Calculated properties

Within PBE, a neutral Ba vacancy in rock-salt BaTe in Fm-3m (32-atom cell) (remark: doubtful) is found to have a M_tot per cell of 0.239 μB and a max. atomic spin moment m_s of 0.034 μB.

Within PBE0@PBE, the (110) face of cubic Cl6CsKSn in F-43m (14.9 Å thick film) is found to have a calculated electronic band gap of 4.8 eV.

Within PBE+D3(BJ), an isolated sheet of monoclinic Sb2Sc2SeTe5 in Cm (1L) (remark: doubtful) is found to have an ionization potential of 4.9 eV.

Measurements on SnO2 (P42/mnm) find a formation enthalpy of -580.7 kJ/mol (tetragonal, 298 K). rutile stannic oxide in P4_2/mnm was studied in MACE-MPA-0+D3(BJ) (machine-learned potential), where its ΔH_f equals -1.9 eV per atom.

trigonal C3GeSi4 in P3m1 was studied in r2SCAN (remark: doubtful: it includes the strain energy of another functional's geometry), where its ΔH_f equals 0.0 eV per atom.

Within LDA, an isolated sheet of Br3Cl2Cr2I (remark: doubtful) is found to have an electron affinity χ of 4.9 eV.

Within MACE-MPA-0 (machine-learned potential), a neutral Fe-on-Li antisite in LiFeP in P4/nmm (24-atom cell, from the pure elements) is found to have an E_form of 1.5 eV.

monoclinic NiRuSi2 in P2_1 was studied in PBEsol, where its cell volume per atom equals 12 Å^3/atom.